Simulation summary

* vanadium antimonate [I41md, No. 109], double counting: following, bands: r2scan, kelvin: 600, wavelength: 633: r²SCAN+DMFT at 600 K with no U on the anions, paramagnetic, at long wavelengths long-wavelength index of refraction from dynamical mean-field theory 2.45